Q: What does DFT (r2SCAN) give for CuLi<sub>2</sub>NiP<sub>2</sub> [P-4m2, No. 115]?
A: The D<sub>calc</sub> is 4.13 g/cm^3, the energy above the convex hull of competing phases is 179 meV per atom, the cohesion energy is 3.51 eV per atom and the Fermi-level density of states is 0.50 per eV per atom.

Task: estimate the DFT-PBEsol result for BeIrZr [Pnma, No. 62] (wavelength: 450, thickness: 10).
Answer: smallest principal plasma frequency ħω_p 3.22 eV, reflectance R at λ = 450 nm 52 %, plasmonic quality factor −ε<sub>1</sub>/ε<sub>2</sub> at 450 nm 0.00, CIE 1976 lightness (L*) 78, red–green coordinate a* 1 and b* 2